Simulation summary

- PdPt3Si4 (space group P-1), -1.5% uniaxial strain along [100]: r2SCAN volume 15 Å³ per atom
- scheelite LuNbO4 (space group No. 88), +1.6% biaxial strain parallel to (001): PBEsol volume 12 Å³ per atom